crystal, symmetry, method, result
La3PuO8, Cmcm, r²SCAN, electron DOS effective mass 12 m0; effective DOS N_c (T = 300 K) 1.1e+21 cm⁻³; energy of the next same-spin conduction band above the lowest conduction band 0.00 eV; effective mass (holes) 4.1 m0; hole DOS mass m_dh 5.5 m0; 300 K effective density of valence-band states N_V 3.3e+20 cm⁻³
B8O, P21/m, r²SCAN, energy separation ΔE to the next valence band 0.00 eV
CoRu4Ir4, I4/mmm, r²SCAN, volume magnetization μ_0M 0.097 T; spin polarisation at the Fermi level -8 %
Ag2Hg2I3, C2/m, r²SCAN+rVV10, real part ε_1 of the complex permittivity for 633 nm light 4.7; absorptive part ε_2 of the complex permittivity for 633 nm light 2.7
MoNiPt2, Pmmm, r²SCAN, average volume per atom 14.1 Å^3/atom
SrAu3Be, P4/nmm, r²SCAN, imaginary part of the interband dielectric function at 3 eV 7.8; imaginary part of the interband dielectric function at 5 eV 3.9
MnCrAsO6, P42nm, r²SCAN+U, effective mass of electrons 1.20 m0
NaV2O5, Pmmn, r²SCAN+U, effective mass of electrons 34.00 m0